Formula, Case, Method, Remark, Result
a-In-Ga-O (cation ratio In:Ga = 1:1), metal with the most spin at an O vacancy (charge +1), HSE06 on r²SCAN geometries, not checked against measurements; a learned potential made the glass; this method's Ga and In couplings were 30 to 70% too small in two measured radicals; the isotropic part lacks core polarization; such forms are almost never the stable ones; some sites may ionize in a larger cell, isotropic ¹¹⁵In hyperfine coupling (mean over 12 sites where that is In) 3772 MHz; ¹¹⁵In isotropic hyperfine parameter a_iso (lower end of the range over 12 sites where that metal is In) 2042 MHz; highest ¹¹⁵In Fermi contact hyperfine coupling over 12 sites where the metal in question is In 7983 MHz; scatter (1σ) of the isotropic ¹¹⁵In hyperfine coupling (over 12 sites where that is In) 2117 MHz
amorphous form of InGaZnO₄, "In atom (neighbours O at 2.07, 2.10, 2.11, 2.19 and 2.61 Å; H at 2.21 Å; nearest metal Ga at 3.21 Å; 2.21 Å from the defect) at interstitial H (charge 0; as H on metal; nearest metals Zn at 1.7 Å, In at 2.2 Å, Ga at 2.7 Å, Ga at 3.1 Å and Ga at 3.2 Å)", DFT (r2SCAN), a learned potential made the glass; the structure isn't a minimum in HSE06; this method's Ga and In couplings were 30 to 70% too small in two measured radicals; the isotropic part lacks core polarization; this form is never the stable one in HSE06, a_iso(¹¹⁵In) -136 MHz; principal value of A(¹¹⁵In) with the smallest magnitude -113 MHz; middle eigenvalue of the In-115 hyperfine matrix (ordered by magnitude) -145 MHz; principal hyperfine parameter A_ii of ¹¹⁵In (largest in magnitude) -151 MHz